Task: estimate the rev-vdW-DF2 result for the band of the O-H stretch of OH bonded to Si (2 modes per cell) at the reacting site before the step O-H* + Hf(NEtMe)4 → O-Hf(NEtMe)3* + HNEtMe on a-SiO$_2$ terminated by OH at an areal density of 4.1 nm⁻² (cell area 1.5 nm²) (remark: not checked against measurements; one small patch, and a learned potential made the glass).
Answer: surface-normal component of the infrared intensity per cell 60 km/mol

Task: estimate the GGA-PBEsol result for the band of the symmetric Si-C stretch of CH3 bonded to Si (one mode per cell) at the reacting site after the step SiMe3(NMe2) → SiMe3* + NMe2* on p(2×2) asymmetric-dimer phase of bare Si(100) (cell area 1.2 nm²) (remark: not checked against measurements; the product may have lower forms; rough, from few k-points).
Answer: per-cell infrared absorption intensity summed over x and y in the surface plane 22 km/mol